Computed values

hafnium tungstate (C2/c); HSE06; calculated minimum direct energy gap: 4.49 eV; mass per unit volume: 6.15 g cm⁻³; formation energy with respect to competing phases: 35 meV per atom
Ga₂TlI₃ (P2₁/m); r²SCAN+rVV10; magnetic moment per atom: 0.00 μ_B/atom
calcium titanate (Pna2₁); r²SCAN, of the electrons alone, at long wavelengths; refractive index (RI): 2.309; double refraction: 0.045; vs observed: CaTiO3 (perovskite, Pnma): refractive index = 2.34 (at 589 nm); CaTiO3 (perovskite, orthorhombic, Pnma): size of the birefringence = 0.002 (single crystal, at 589 nm)
Au₂Pd₇O₁₀ (P-1); Meep, on r²SCAN; WGP extinction ratio at 193 nm: 26.0 dB; transmission of the wire grid at 193 nm: 28 %
PdCs₂P₂ (Cmcm); r²SCAN+rVV10; formation enthalpy: -0.67 eV per atom
ReCa₃N₃ (P6₃/m); r²SCAN (remark: the magnetic order is undecided); maximum on-site magnetic moment: 0.39 Bohr magnetons; μ0M: 0.19 T; magnitude of the spin polarisation P at the Fermi energy: 94 %
Pd₂Sr₃O₅ (Immm); r²SCAN+rVV10; mass per unit volume: 6.37 g cm⁻³; formation energy with respect to competing phases: 31 meV per atom; energy of cohesion: 5.03 eV per atom
CuCa₂TeO₆ (P-1), temperature: 300; Boltzmann equation in r²SCAN+U; mean fractional phonon linewidth ⟨Γ/ω⟩ at T = 300 K from r²SCAN+U: 2.5 %; coherence fraction κC/κL at 300 K (r2SCAN+U, BTE): 14.75 %
SrZn2O3 (Imm2); r²SCAN; formation enthalpy: -2.06 eV per atom
Ag₃Ba₂KTe₆ (Pmmn); r²SCAN+rVV10; volume per atom: 30.6 Å^3/atom
Al₂HgSiAs₄(110) surface (I-42m); r²SCAN; E_surf: 0.69 J m⁻²
Sn₂BiO₆ (P4₂/mnm); a learned potential, on a structure that the potential relaxed and DFT didn't; mean atomic volume of the structure optimised with a machine-learned potential and not with DFT: 12.84 Å^3/atom; formation energy from a machine-learning potential on its own relaxed structure without DFT relaxation: -1.569 eV per atom; ΔE_MLIP vs. competing phases (MLIP-relaxed, not DFT-relaxed): 108 meV per atom